Calculated properties

With rVV10, we obtain for the neutral Sb(i) defect in orthorhombic KCsSb3 (Fmmm, No. 69) (30-atom cell) a computed gap between filled and empty levels of 0.000 eV.
Calculations on the Pd(Ca) defect in rock-salt CaO (1 in 16) with HSE06 yield a computed gap between filled and empty levels of 2.745 eV, a net spin moment of the cell of 2 μB and a largest spin moment on one atom of 1.312 μB.
Calculations on the neutral Sb(i) defect in monoclinic AlGa5As2Sb4 (Pm, No. 6) (24-atom cell) with r2SCAN+D3(BJ) yield a computed gap between filled and empty levels of 0.000 eV.
With DD-r2SCANH, we obtain for Ta substituting for Mo in ZnMoO4 (P2/c) (1 in 4) a computed gap between filled and empty levels of 0.000 eV, a net spin moment of the cell of 1 μB and a largest spin moment on one atom of 0.198 μB.
With DD-RSH-CAM, we obtain for the I(S) defect in hexagonal CuCNS (P63mc, No. 186) (1 in 8) a computed gap between filled and empty levels of 2.522 eV, a net spin moment of the cell of 1 μB and a largest spin moment on one atom of 0.417 μB.
Calculations on In substituting for Pb in PbSe2 (I4/mcm) (1 in 8) with HSE06 yield a computed gap between filled and empty levels of 0.000 eV.
With HSE06, we obtain for the Ag(Nb) defect in lithium niobite (NbLiO2) (1 in 8) a computed gap between filled and empty levels of 0.552 eV, a net spin moment of the cell of 2 μB and a largest spin moment on one atom of 0.278 μB.
With PBEsol, we obtain for monoclinic K2Te5 (C2/m, No. 12) a computed gap between filled and empty levels of 0.094 eV.
Calculations on MgCd2Se3 (C2/m) with vdW-DF-C09 yield a computed gap between filled and empty levels of 0.069 eV.
Calculations on Ge substituting for Sb in K2AuSb (Cmcm) (1 in 8) with evGW@r2SCAN yield a computed gap between filled and empty levels of 0.925 eV.
Calculations on a neutral Ni-on-Se antisite (site 3 of 3) in a sheet of Ni2Se3S (36-atom cell) with HISS yield a computed gap between filled and empty levels of 0.000 eV.
Calculations on a neutral As vacancy (site 1 of 3) in In2NAs (P1) (24-atom cell) with SOGGA11 yield a computed gap between filled and empty levels of 0.000 eV.